According to HSE, V5Te4 in I4/m, no. 87 (remark: doubtful) has a magnetic moment of 1.00 μB per atom. At the HISS level, the (110) surface of V4Cr5 in I4/mmm (18.3 Å film) shows a calculated electronic band gap of 0.00 eV. At the r2SCAN+SOC level, Pt8ZnCd5Al2 in Amm2, no. 38 shows a near-Fermi-level density of states (DOS, window half-width ≈ 0.4 eV) of 0.242 states/eV per atom. At the HISS level, Al3PAs2(100) surface in C2, no. 5 (17.8 Å thick film) shows a calculated min. direct gap of 1.948 eV. According to GGA-PBEsol, the (010) surface of Bi3PS3 in P21/m (6.1 Å film) has a calculated electronic band gap of 0.00 eV. According to r²SCAN, Co2In3(0001) surface in P-3m1, no. 164 (10.5 Å thick film) has a specific surface energy of 1.13 J/m². At the HSE level, cadmium on the gallium site (Cd_Ga) (site 2 of 3) in InGa5PAs5 in P2, no. 3 (1 out of 10) shows a calculated widest band gap in the vicinity of the Fermi level of 0.879 eV and a calculated energy of the lowest unoccupied state relative to the highest occupied state of 0.000 eV. At the GGA-PBEsol level, BaZrWN4 in P2_1/m, no. 11 shows a formation energy per atom of -1.03 eV per atom.